Calculated properties

bare tungsten(110), tetrakis(dimethylamido)hafnium adsorbed on a full inhibitor layer of benzotriazole (bound by benzotriazole → C6H5N3*; 2.0 per nm²), less one molecule per cell,, cell footprint 1.48 nm², gas pressure set to 10 Pa by transition-state theory on rev-vdW-DF2//r2SCAN+rVV10 (remark: not checked against measurements; with estimated vibrations) => common logarithm of the fraction of sites occupied by the intact molecule at equilibrium at 250 °C, disregarding reactions -1.3